With ωB97M-V/C-PCM//B3LYP-D4, we obtain for the aqueous oxidation of the Ge-Si bond of Ge(OH)3-SiH3 (a cluster model of SiGe) by H2O2 with HCl (3 further explicit waters, etchant at 1 mol/L, its parts already together, multistep oxidation) (remark: this method missed its lab check) a relative Gibbs energy of the pre-reactive complex (25 °C, separated reactants as zero) of 5.0 kJ/mol, a Gibbs energy of the first intermediate relative to the separated reactants (with the bond broken and nothing in its place, 25 °C) of -34.6 kJ/mol, a TS2 free energy at 25 °C referenced to infinitely separated reactants (Si-O bond forming, 2 H transfers) of -3.4 kJ/mol, a G_IM2 − ΣG(isolated reactants) at 25 °C (bond-cleaved intermediate with the vacated site unoccupied) of -32.1 kJ/mol, a ΔG_rel(INT3) vs. separated reactants, bond broken with nothing in its place, 25 °C of -49.1 kJ/mol and a Gibbs energy of the fourth transition state relative to the separated reactants (Ge-O forms, O-O breaks and 2 H transfers, 25 °C) of 25.5 kJ/mol.
Calculations on the reaction O-H* + Y(MeCp)3 → O-Y(MeCp)2* + MeCpH (first ligand exchange) on hydroxylated bixbyite Y2O3(111) with 3.1 bridging OH/nm² (1.94 nm² supercell) with r2SCAN+rVV10 yield a d(H–C) at the TS (bond formed) of 1.36 Å, a d(Y–O) at the TS (bond formed) of 2.18 Å, a transition-state interatomic distance of the O–H bond broken in the reaction of 1.36 Å, a length of the shortest of 5 scissile Y–C bonds in the TS geometry of 2.74 Å, a TS bond length r(Y–C), longest of 5 bonds broken in the reaction of 3.87 Å and a lower limit of the transition-state imaginary frequency of 1242 cm^-1.
With rev-vdW-DF2, we obtain for the band of the antisymmetric Si-O stretch of OH bonded to Si (mixed with the bend of OH bonded to Si; Si-O stretch of OH bonded to Si; one mode per cell) on a-SiO2 with 4.1 surface OH sites per nm² (1.5 nm² surface cell) (remark: one small patch, and a learned potential made the glass) an average length of the bonds undergoing the stretching vibration of 1.616 Å.
Calculations on an O atom (bonded to 3 In at 2.07 to 2.20 Å) in non-crystalline In-Zn oxide of metal composition In:Zn = 5:1 (quenched, defect-free, sample ID 6) with LAK on r2SCAN geometries (remark: such values missed their lab check; a learned potential made the glass) yield a ¹⁷O QCC (C_Q) of 2.10 MHz.
With r2SCAN on r2SCAN+rVV10 geometries, we obtain for a surface Ti atom (bonded to 5 N, and to C of the adsorbate; 0.1 Å above the adsorbate-free surface's top heavy atom) beside the adsorbed product of the step GaEt3 → GaEt2* + Et* on bare TiN(100) (coverage 0.86 per nm²) (remark: the product may have lower forms) a ground-state QTAIM charge of Ti of 1.92 e and a net Bader charge of the core-ionized titanium atom, core-hole charge included of 1.54 e.
With HSE06 on r2SCAN+rVV10 geometries, we obtain for antipolar orthorhombic (Pbca) HfO2 with La on 6.25% of the cation sites and compensating vacancies on 1.56% of the O sites (clamped to the polar phase's (111) plane at +2% biaxial strain, in its own lowest orientation, one quasi-random Hf30La2O63 cell) (remark: not checked against measurements) a calculated band-gap energy (counting any defect levels) of 5.8 eV.
With r2SCAN-D4/SMD//B3LYP-D4 with no outer waters, we obtain for the aqueous conversion of [Ta(C3H4O3)(OH)4]⁻ (distorted octahedral, singlet, ligand bound by 1 alcohol O and 1 carboxyl O) to [TaO(C3H4O3)(OH)2]⁻ (square pyramidal, singlet, ligand bound by 1 alcohol O and 1 carboxyl O) (balanced by liquid water; ligand, in any protonation state: L-lactate) (remark: not checked against measurements) a standard ΔG at 25 °C of 15.0 kJ/mol.
With RPBE ΔSCF on r2SCAN+rVV10 geometries, we obtain for a surface W atom (bonded to 10 W, and to 2 C and Ru of the adsorbate; level with the adsorbate-free surface's top heavy atom) beside intact adsorbed (2,4-dimethylpentadienyl)(ethylcyclopentadienyl)ruthenium on bare W(110) surface (adsorption density 0.88 nm⁻²) (remark: its lab check passed, but had no case like this; partly dissociated, with a bond stretched by over 18%) an E_B(W 4f7/2) (E_F = 0, calibrated to one experimental line) of 31.28 eV and a W 4f7/2 binding energy shift relative to the substrate peak of -0.11 eV.
Calculations on a C atom (bonded to 3 H and N; one of 8 alike) of intact adsorbed Zr(NMe2)4 on amorphous InGaZnO4 surface with OH at an areal density of 6.9 nm⁻² (adsorption density 0.86 nm⁻²) with PBEsol ΔSCF on r2SCAN+rVV10 geometries (remark: not checked against measurements; one small patch, and a learned potential made the glass; the surface is metastable, as it has a lower form; at best metastable, as a reacted form is lower) yield a shift in C 1s binding energy from C bonded to 3 H and N in gas-phase Zr(NMe2)4 (mean over 8 atoms) of -0.37 eV.
With ωB97X-D3(BJ), we obtain for the gas-phase ligand-exchange reaction ScBr3 + Al(C2H5)3 → Sc(C2H5)Br2 + Al(C2H5)2Br a reaction entropy change ΔS at 298 K and a pressure of 1 bar of 17.0 J/(mol K) and a ZPE correction to ΔH_rxn of -1.7 kJ/mol.
Calculations on the reaction Si-H* + SiCl4 → Si-SiCl3* + HCl (ligand exchange on a hydrogen-ended surface) on Si0.5Ge0.5(100)-(2×1), with one H on each dimer atom (1.22 nm² cell) with transition-state theory on rev-vdW-DF2//r2SCAN+rVV10 (remark: not checked against measurements; one random arrangement of the alloy) yield a log10 k (s⁻¹) for barrier crossing from the adsorbed state, 300 °C of -2.4 and a log10 k (s⁻¹) for barrier crossing from the adsorbed state, 400 °C of -0.2.
With DFT-r2SCAN, we obtain for O in an interstitial position in hafnium diboride (HfB2) (P6/mmm) (most stable position, O coordination: 1 B) a net Bader charge of oxygen of -1.52 e and a V_Bader(O) of 7.8 Å³.